First-principles data

When Zn3Hg2S4Se(11-20) surface (space group #160) (5.9 Å thick film) is calculated with PBE, the computed band-gap energy is 2.21 eV.